Computed values

Ti(N(CH3)2)3Cp adsorbed on Al-terminated γ-TiAl(110) by detailed balance with unit sticking on rev-vdW-DF2 (remark: this method missed its lab check on binding energies) → log₁₀ of the desorption rate coefficient in s⁻¹ at 200 °C 10.1, log₁₀ of the desorption rate coefficient in s⁻¹ at 300 °C 11.8, log₁₀ of the desorption rate coefficient in s⁻¹ at 400 °C 13.0
tmeda adsorbed on Si-terminated NiSi2(111), tmeda: tetramethylethylenediamine by detailed balance with unit sticking on r2SCAN+rVV10//rev-vdW-DF2 (remark: the same calculation in rev-vdW-DF2 missed its lab check on binding energies) → log₁₀ of the desorption rate coefficient in s⁻¹ at 200 °C 1.9, log₁₀ of the desorption rate coefficient in s⁻¹ at 300 °C 4.8, log₁₀ of the desorption rate coefficient in s⁻¹ at 400 °C 6.9
Ni(Me-amd)2 adsorbed on Ni/Si-terminated NiSi(111), Me-amd: N,N'-dimethylacetamidinate by detailed balance with unit sticking on r2SCAN+rVV10//rev-vdW-DF2 (remark: the same calculation in rev-vdW-DF2 missed its lab check on binding energies) → log₁₀ of the desorption rate coefficient in s⁻¹ at 200 °C -33.3, log₁₀ of the desorption rate coefficient in s⁻¹ at 300 °C -23.6, log₁₀ of the desorption rate coefficient in s⁻¹ at 400 °C -16.9
CH3CH(CH3)NHCCH on the Co/Si-terminated (100) surface of CoSi by detailed balance with unit sticking on r2SCAN+rVV10//rev-vdW-DF2 (remark: the same calculation in rev-vdW-DF2 missed its lab check on binding energies; the slab's lower magnetic state isn't used) → log₁₀ of the desorption rate coefficient in s⁻¹ at 200 °C -13.7, log₁₀ of the desorption rate coefficient in s⁻¹ at 300 °C -8.0, log₁₀ of the desorption rate coefficient in s⁻¹ at 400 °C -4.1